Computed values

crystal & system & method & quadrupole coupling eQVzz/h of ¹¹B [MHz] & net spin on the atom (in its Voronoi cell) [electrons] \\
\hline
cubic BN & nearest-neighbor C$_{\mathrm{N}}$–C$_{\mathrm{N}}$ pair, charge +1, spin 1/2, about C2v symmetry, nucleus: B with 3 N at 1.51 to 1.53 Å, 1.93 Å from the atom with the most spin, mean of 2 alike & r²SCAN on HSE06 geometries & 2.33 & 0.028 \\